Calculated properties

formula, space group, system, method, remark, valence band maximum below the vacuum level [eV]
Au2TlRbI4(001), I222, 4.3 Å slab, optB88-vdW, doubtful: the result may owe much to the strain of another method's geometry, 5.89
KLiZnTe2, C2/m, "(100) surface, 12.0 Å film", TASK, -, 4.25
BaSbAsO6(11-20), P312, 5.1 Å slab, DFT (PBEsol), -, 7.17
Na3H2I, -, "thin film exposing the (100) face, thickness ≈ 9 Å, indices referred to the ordered cell", HISS, -, 5.71
Mn2PbCl6(11-20), P-31m, 6.4 Å slab, HISS, -, 7.98
InCdAgSe3(010), Cm, 4.3 Å slab, r2SCAN meta-GGA, -, 5.66
Ag2NaCl3(001), I4/mmm, 16.4 Å slab, r2SCAN meta-GGA, -, 5.83
Si7C(100), I-42m, 5.2 Å slab, HISS, -, 4.64
Cd2MgSe3(10-10), P-3m1, 3.4 Å slab, r2SCAN meta-GGA, -, 5.46
Al3In2P3Sb2(11-20), R3m, 4.2 Å slab, HLE16, -, 6.60
BaLaNO, Pca21, "(100) surface, 3.7 Å film", HISS, -, 2.52
ThCsS2F(100), P21/m, 7.9 Å slab, SCAN, -, 5.38
CaSr2O3(10-10), P-3m1, 9.2 Å slab, r2SCAN+D4, -, 3.15
KHBr2(100), I4/mcm, 3.6 Å slab, SCAN, -, 7.05
Sr3AsBi, Pmmn, "(100) surface, 9.6 Å film", DFT-LDA, -, 4.08
Mo2WSe3Te3, -, "Se_Te^{0} (next to 2 Mo and 1 W) in a sheet, 27-atom supercell", DFT (PBEsol), doubtful, 4.97